Calculated properties

When ReO3-type AlF₃ is calculated with r²SCAN, the magnetic moment is 0.00 μB per atom.
When LaIr₄Ge₆ (I4̄2m, tetragonal) is calculated with r²SCAN, the magnetic moment is 0.00 μB per atom.